crystal, case, functional, remark, magnetic moment summed over the atomic spheres of the SO3 at 19.75 fs [μ_B], magnetic moment summed over the atomic spheres of the SO3 at 43.72 fs [μ_B], magnetic moment summed over the atomic spheres of the SO3 at 79.5 fs [μ_B], magnetic moment summed over the atomic spheres of the SO3 at 118.5 fs [μ_B], magnetic moment summed over the atomic spheres of the SO3 at 160.49 fs [μ_B]
"monolayer of MoS2, then modified (added O: 5.7 per nm²)", "recoil ejection of SO3 from the surface, kick along the outward normal to the group SO3 as a whole with ligands that it shared with its neighbours, which has 1 S-Mo, 1 S-O and 1 O-Mo bonds to the surface and whose S lies 1.18 Å below the highest atom, 1.40 nm² cell at 0 K, one trajectory after a recoil of 3.903 eV", r2SCAN molecular dynamics, "may be off, as the trajectory didn't conserve energy well", 0.00, 0.00, 0.00, 0.00, 0.00